{"compound": "Al6Ga3Hg4Pd3Ir8", "space_group": "Pmm2, no. 25", "method": "r2SCAN meta-GGA", "atomic volume [Å³ per atom]": 15.2}
{"compound": "NbBiNa2O6", "space_group": "P21/c, no. 14", "method": "r2SCAN meta-GGA", "heat of formation [eV per atom]": -1.98}
{"compound": "Na2VP2O8", "space_group": "P-3, no. 147", "method": "r²SCAN+U", "compression modulus [GPa]": 63}
{"compound": "PtSbTe", "space_group": "P213", "method": "r²SCAN+rVV10", "shear modulus [GPa]": 45, "E [GPa]": 119}
{"compound": "GaCo2Ta2Sb", "space_group": "I-42d, no. 122", "method": "r²SCAN+rVV10, Reuss's bound at 300 K", "Reuss bulk modulus KR at room temperature (r2SCAN) [GPa]": 188.1}
{"compound": "(NH4)2ThW6(S2)6(S6)S2Br14", "space_group": "R-3", "method": "HSE06+D3", "heat of formation [eV per atom]": -0.56}
{"compound": "hafnium molybdate", "space_group": "P-31c, no. 163", "method": "HSE06 hybrid DFT", "calculated Eg (direct) [eV]": 4.79, "calculated Eg^SOC [eV]": 4.66}
{"compound": "Cd2Ca2As2Te", "space_group": "R-3m, no. 166", "system": "H at an interstitial site", "method": "r²SCAN, against HSE06's band edges", "donor depth below Ec [eV]": 0.45, "acceptor ionization energy [eV]": 0.95, "deepest defect energy level (above the VBM or below the CBM, whichever is closer) [eV]": 0.45, "formation energy of H_i⁺ at the VBM [eV]": 1.02}